| Formula | Space group | Theory | Frequency of the lowest Γ-point optical mode (negative values denote imaginary frequencies) [cm^-1] | Mean electronic dielectric constant ε∞ | Polarization-averaged long-wavelength refractive index |
|---|---|---|---|---|---|
| LiHfNO | Pmmn | GGA-PBEsol | 97.90 | 6.216 | 2.493 |